DFT results

| Compound | Space group | Case | Method | Remark | Result |
|---|---|---|---|---|---|
| Nb₇Mo₅ | Cmmm | neutral N in an interstitial position, 24-atom simulation cell | r²SCAN+rVV10 | - | mean density of states in a window of roughly ±0.4 eV centred on E_F 0.635 states/eV per atom |
| MgNi₂Cu₃ | C2/m | Pt at the Cu position, substitution level 1/18 | PBEsol | - | lattice constant a 8.851 angstrom; unit-cell edge length b 5.114 angstrom; c-axis length 6.954 angstrom; average distance from the impurity site to the 12 nearest atoms 2.598 angstrom; lattice volume change on a per-atom basis 0.962 % |
| In₂TeSe(112̄0) | R3̄m | slab thickness = 4.2 Å | LDA | - | mean density of states in a window of roughly ±0.2 eV centred on E_F 0.508 states/eV per atom |
| Ca₄PAsBr₂ | P2/m | neutral He in an interstitial position, relative to the pure elements, supercell of 32 atoms | r2SCAN | - | energy of formation 0.64 eV |
| Ba₅Bi₂O₂ | P4/mmm | neutral missing Bi atom (8-fold site), 36-atom simulation cell | r2SCAN | - | average outward displacement of the defect's nearest neighbors -0.006 angstrom; maximum change in position of a host atom 0.039 angstrom |
| Sr2PdAl | R3m | - | PET-OMat-S (machine-learned potential) | - | VRH shear modulus G 9.57 GPa; Hill Young's modulus E_H 26.41 GPa; C11 48.53 GPa; C12 30.54 GPa; C13 28.12 GPa; C33 62.29 GPa |
| AgAl7 | Fm-3m | Pd substituting for Ag, 1 in 4 | WC | doubtful: it includes the strain energy of another functional's geometry | substitution energy -1.58 eV |
| Sc₂CoSi₂ | P4/mbm | neutral missing Si atom, 30-atom simulation cell | HSE06 | - | mean density of states in a window of roughly ±0.4 eV centred on E_F 0.500 states/eV per atom |
| Zr2TiAl3 | P63/mmc | neutral Ti vacancy, 36-atom cell | r2SCAN | doubtful: the average over energy may be far from the value at the Fermi level itself, and can even change the other way | mean density of states in a window of roughly ±0.4 eV centred on E_F 0.789 states/eV per atom |
| HfV₈Mo₃ | P3m1 | neutral missing vanadium atom (site 1 of 4), relative to the pure elements, supercell of 36 atoms | HSE06 | doubtful: it includes the strain energy of another functional's geometry | energy of formation 3.10 eV |
| RhBO₃ | R3̄c | Ru at the Rh position, substitution level 1/8 | mTASK | - | total spin moment m_s of the cell 1 Bohr magnetons; maximum local spin moment 0.893 Bohr magnetons |
| strontium orthogermanate(0 1 0) | Fddd | slab thickness = 10.4 Å | HSE06 | - | calculated bandgap 4.19 eV |